First-principles data

BaCu2O2 (I4_1/amd, tetragonal) by r²SCAN+U → bulk modulus 76 GPa
LiSbSe2 (I41/amd) by HSE06 → calculated band gap 0.0 eV
As2Ba2MgO8 (P2_1/c, monoclinic) by SCAN → density 4.69 g/cm³
Bi3Sc4Se (R-3m, rhombohedral) by r²SCAN → magnetic moment 0.0 μB per atom
GaO6Sc3 (Ia-3, cubic) by the study of doping limits (r²SCAN, against HSE06's band edges) → p-type doping limit above the valence-band top 0.93 eV, n-type doping limit below the conduction-band bottom 0.22 eV
Mg4NbO16Ti5 (P1, triclinic) by r²SCAN → formation energy -3.1 eV per atom
Fe6Ge2U3 (Im-3m, cubic) by r²SCAN → formation energy -0.1 eV per atom
matlockite-type ClFSr (P4/nmm, tetragonal) by G0W0 with spin-orbit coupling → calculated band gap 9.2 eV
Pt7Au (Fm-3m), interstitial Ar by r²SCAN → volume that one added Ar atom takes up 56.6 Å³, change of the cell's net moment with one Ar atom added 0.00 μB
Sc6RuBi2 (P-62m) by r²SCAN+rVV10 → shear modulus 41 GPa, Young's modulus 104 GPa
AlO3Sm (Pnma, orthorhombic), (121) surface by r²SCAN (remark: 4f levels left out) → ionization energy 6.7 eV
BaMgO6SrW (P4/nmm, tetragonal), (001) surface by HSE06, as a correction to r²SCAN (remark: from the mean of two faces 2.0 eV apart; about 1.6 eV less on a face of like energy) → ionisation energy by HSE06 at the most stable face 5.87 eV, electron affinity by HSE06 1.47 eV